Within r2SCAN, Ba7PtAg4 (Cm) is found to have a distance between the nearest barium and platinum atoms of 3.12 Å and a distance between the nearest barium and silver atoms of 3.30 Å. Within r2SCAN, Ba3Al10GeO20 (C2/m, monoclinic) is found to have an EFG tensor eigenvalue Vzz for Ge of -5.02 ×10²¹ V/m², a quadrupole asymmetry parameter for germanium of 0.22, a Ge NQCC (absolute value) of 23.8 MHz and a max. NQR freq. (Ge) of 3.95 MHz. LiYF4 (I4_1/a, tetragonal) was studied in r2SCAN, where its effective mass of electrons equals 18.00 m₀. CaMg3 (Fm-3m, cubic) was studied in r2SCAN, where its ε2 at 0.5 eV excluding the intraband (Drude) term equals 26, its ε2 at 0.75 eV excluding the intraband (Drude) term equals 55, its ε2 at 1 eV excluding the intraband (Drude) term equals 45, its ε2 at 1.25 eV excluding the intraband (Drude) term equals 34, its ε2 at 1.5 eV excluding the intraband (Drude) term equals 24 and its ε2 at 2 eV excluding the intraband (Drude) term equals 16. ScMgPd2Al4 (Amm2) was studied in r2SCAN, where its average volume per atom equals 17 Å³ per atom. Within r2SCAN, YAg5S4 (Immm, orthorhombic) is found to have an Ag 4d orbital occupancy per atom of 9.8, a normalized first moment of the occupied Ag 4d projected density of states about the VBM of -3.78 eV, an Y 4d orbital occupancy per atom of 1.8, a S 3p orbital occupancy per atom of 4.9 and a normalized first moment of the occupied S 3p projected density of states about the VBM of -3.35 eV. Within r2SCAN+U, TlPu2F8 (C2/m) is found to have a DOS at the Fermi level of 0.74 per eV per atom. CsTlHgSe2 (P2/c, monoclinic) was studied in r2SCAN+rVV10, where its calculated band-gap energy equals 1.5 eV. La2Fe2Si2B (C2/m, monoclinic) was studied in r2SCAN, where its average volume per atom equals 19 Å³ per atom. C15H14O5S (P-1, triclinic) was studied in r2SCAN+rVV10, where its mh* (2° from b) equals 25 m₀ and its valence-band hole effective mass at an angle of 17° to a equals 34 m₀. Within r2SCAN+rVV10, Sr3Au2As4 (C2/m, monoclinic) is found to have an orbital-resolved DOS at EF for Sr 4d (eV⁻¹ per Sr atom) of 0.036, an orbital-resolved DOS at EF for Au 5d (eV⁻¹ per Au atom) of 0.026, an orbital-resolved DOS at EF for As 4s (eV⁻¹ per As atom) of 0.016 and an orbital-resolved DOS at EF for As 4p (eV⁻¹ per As atom) of 0.12. CsPbPdCl6 (C2, monoclinic) was studied in r2SCAN+rVV10, where its valence-band hole effective mass at an angle of 18° to a equals 17 m₀, its hole effective mass along b equals 21 m₀ and its hole effective mass at 18° from the c* axis equals 44 m₀.